Simulation summary

Q: What does MACE-MPA-0 (machine-learned potential) give for ZrCo2P2 (space group P-3m1) (+3% uniaxial strain along [11-20])?
A: The atomic volume is 14.3 Å3/atom.

Task: estimate the TASK result for hexagonal AuCuAl2O4 (space group P-6m2, no. 187) (external pressure of 4 GPa).
Answer: calculated minimum direct band gap 2.721 eV

Task: estimate the GFN1-xTB (tight binding) result for tetragonal aluminium phosphide (space group P42/mnm, no. 136) (+1.5% strain applied along the [001] axis).
Answer: E(ε) − E(0) 1.553 meV per atom and uniaxial stress σ (positive in tension) 1.446 GPa

Q: What does PBEsol+SOC give for tetragonal Co2IrSi3 (space group P4/mmm, no. 123) (cell parameters taken from Ru2IrSi3)?
A: The density of states within about 0.2 eV of the Fermi energy is 0.963 states/eV per atom, the largest atomic spin magnetic moment is 0.503 μ_B and the highest atom-resolved orbital moment mL in absolute value is 0.019 μ_B.

Q: What does r2SCAN give for RbMgBiBr6 (space group P312) (on the lattice of CsMgBiBr6)?
A: The minimum optical phonon frequency ω_min at the Γ point (imaginary modes negative) is 32.91 1/cm.

Q: What does HSE06 give for tetragonal Ga4SiGeS2 (space group I-4, no. 82)?
A: The mass per unit volume is 4.186 g/cm³, the nearest-neighbor distance averaged over all atoms is 2.408 Å, the a-axis length is 5.577 Å, the unit-cell parameter c is 11.32 Å, the mean interatomic distance between germanium and its 4 nearest neighbouring atoms is 2.417 Å and the mean interatomic distance between silicon and its 4 nearest neighbouring atoms is 2.388 Å.

Q: What does HSE06 give for monoclinic CuNiGe3O8 (space group Cm, no. 8) (under biaxial strain of -2.25% in the (100) plane, other dimensions fixed) (remark: doubtful: two programs disagree under PBEsol)?
A: The E(ε) − E(0) is 17.16 meV per atom.

Task: estimate the PBEsol result for tetragonal MnCo3Ga4 (space group P4/mmm, no. 123) (ε = +3% along [001], all other strain components zero) (remark: without LO-TO splitting).
Answer: highest Γ-point phonon frequency 246 1/cm

Task: estimate the PBEsol result for Al6P5As (space group C222) (at 1 GPa).
Answer: atomic volume 20.6 Å3/atom

Q: What does PET-MAD-S 1.6 (machine-learned potential) give for Sr4SeS2Te (space group Pmmm)?
A: The modulus of rigidity (Hill average) is 30.22 GPa, the Young's modulus (Voigt–Reuss–Hill average) is 74.07 GPa, the Poisson's ratio (Voigt–Reuss–Hill average) is 0.225, the aggregate compressional wave velocity VP is 4.517 km/s, the transverse elastic wave velocity in the polycrystal is 2.689 km/s and the θD from elastic constants is 282.6 K.

Q: What does r2SCAN50 give for rhombohedral GeSiC2 (space group R3m, no. 160) (external pressure of 15 GPa)?
A: The calculated minimum direct band gap is 5.407 eV.

Q: What does r2SCAN give for monoclinic Na2CaCd2Te4 (space group C2/m, no. 12)?
A: The average distance from the Na site to its 10 nearest neighbors is 3.682 Å.

Task: estimate the optB88-vdW result for tetragonal Ta2Ru3Al (space group P4/mmm, no. 123) (remark: doubtful: it includes the strain energy of another functional's geometry).
Answer: formation enthalpy -0.55 eV/atom

Q: What does PBEsol give for monoclinic Cs3RbAg2P2 (space group Pm, no. 6)?
A: The calculated minimum direct band gap is 0.912 eV.

Q: What does PET-OMAD-S (machine-learned potential) give for Ga7NAs6 (space group I-4m2)?
A: The C44 is 51.66 GPa, the Poisson's ratio (Voigt–Reuss–Hill average) is 0.268, the estimated Vickers hardness (empirical correlation) is 6.074 GPa, the aggregate compressional wave velocity VP is 4.825 km/s, the transverse elastic wave velocity in the polycrystal is 2.717 km/s and the θD from elastic constants is 327.7 K.

Task: estimate the r2SCAN result for Mo2CuRh (space group Pmm2).
Answer: atomic volume 14.1 Å3/atom